Formula  Symmetry  System  Functional  Remark  Result
La-Zn-Al compound LaZn2Al2  I4/mmm  r2SCAN structure  r2SCAN meta-GGA  -  ρ₀λ product along a (constant mean free path approximation) 15.5 ×10⁻¹⁶ Ω m²; ρ₀λ product along c (constant mean free path approximation) 22.0 ×10⁻¹⁶ Ω m²; ρλ product (constant mean free path, from the direction-averaged conductivity) 17.2 ×10⁻¹⁶ Ω m²
shandite-type Pb2Pd3Se2  -  r2SCAN structure  GGA-PBEsol  -  ρ₀λ product along a (constant mean free path approximation) 39.5 ×10⁻¹⁶ Ω m²; ρ₀λ product along c (constant mean free path approximation) 29.7 ×10⁻¹⁶ Ω m²; ρλ product (constant mean free path, from the direction-averaged conductivity) 35.6 ×10⁻¹⁶ Ω m²
MnP-type nickel monosilicide  Pnma  r2SCAN structure, axes b < a < c  r2SCAN meta-GGA  -  ρ₀λ product along a (constant mean free path approximation) 10.6 ×10⁻¹⁶ Ω m²; b-axis ρ₀λ figure of merit in the constant-mean-free-path approximation 13.1 ×10⁻¹⁶ Ω m²; ρ₀λ product along c (constant mean free path approximation) 14.6 ×10⁻¹⁶ Ω m²; ρλ product (constant mean free path, from the direction-averaged conductivity) 12.6 ×10⁻¹⁶ Ω m²
LaZn5  P6/mmm  r2SCAN structure  r2SCAN meta-GGA  -  ρ₀λ product along a (constant mean free path approximation) 19.9 ×10⁻¹⁶ Ω m²; ρ₀λ product along c (constant mean free path approximation) 13.4 ×10⁻¹⁶ Ω m²; ρλ product (constant mean free path, from the direction-averaged conductivity) 17.1 ×10⁻¹⁶ Ω m²
Ca-Ag compound Ca5Ag3  I4/mcm  r2SCAN structure  GGA-PBEsol  -  ρ₀λ product along a (constant mean free path approximation) 20.2 ×10⁻¹⁶ Ω m²; ρ₀λ product along c (constant mean free path approximation) 24.1 ×10⁻¹⁶ Ω m²; ρλ product (constant mean free path, from the direction-averaged conductivity) 21.3 ×10⁻¹⁶ Ω m²
Ba-Hg compound BaHg  Pm-3m  r2SCAN structure  GGA-PBEsol  -  resistivity–mean free path product, constant-λ approximation 14.7 ×10⁻¹⁶ Ω m²
zirconium aluminum nitride Zr3AlN  Cmcm  r2SCAN structure, axes a < c < b  LAK  -  ρ₀λ product along a (constant mean free path approximation) 8.29 ×10⁻¹⁶ Ω m²; b-axis ρ₀λ figure of merit in the constant-mean-free-path approximation 56.8 ×10⁻¹⁶ Ω m²; ρ₀λ product along c (constant mean free path approximation) 20.1 ×10⁻¹⁶ Ω m²; ρλ product (constant mean free path, from the direction-averaged conductivity) 16.0 ×10⁻¹⁶ Ω m²
barium copper arsenide BaCu8As4  I4/m  r2SCAN structure  GGA-PBEsol  -  ρ₀λ product along a (constant mean free path approximation) 34.8 ×10⁻¹⁶ Ω m²; ρ₀λ product along c (constant mean free path approximation) 12.7 ×10⁻¹⁶ Ω m²; ρλ product (constant mean free path, from the direction-averaged conductivity) 22.1 ×10⁻¹⁶ Ω m²
CsCl-type PdLu  -  -  RPBE  not checked against measurements  resistivity–mean free path product, constant-λ approximation 8.70 ×10⁻¹⁶ Ω m²
La2B3Br  P-6m2  r2SCAN structure  r2SCAN meta-GGA  -  ρ₀λ product along a (constant mean free path approximation) 40.1 ×10⁻¹⁶ Ω m²; ρ₀λ product along c (constant mean free path approximation) 42.5 ×10⁻¹⁶ Ω m²; ρλ product (constant mean free path, from the direction-averaged conductivity) 40.9 ×10⁻¹⁶ Ω m²
ditantalum silicide  I4/mcm  -  HSE06 hybrid DFT  not checked against measurements  ρ₀λ product along a (constant mean free path approximation) 18.1 ×10⁻¹⁶ Ω m²; ρ₀λ product along c (constant mean free path approximation) 14.0 ×10⁻¹⁶ Ω m²; (ρ₀λ)_avg, average over transport directions, constant mean free path 16.5 ×10⁻¹⁶ Ω m²
LaMgRh  Pnma  r2SCAN structure, axes b < a < c  r2SCAN meta-GGA  -  ρ₀λ product along a (constant mean free path approximation) 29.3 ×10⁻¹⁶ Ω m²; b-axis ρ₀λ figure of merit in the constant-mean-free-path approximation 19.0 ×10⁻¹⁶ Ω m²; ρ₀λ product along c (constant mean free path approximation) 43.0 ×10⁻¹⁶ Ω m²; ρλ product (constant mean free path, from the direction-averaged conductivity) 27.3 ×10⁻¹⁶ Ω m²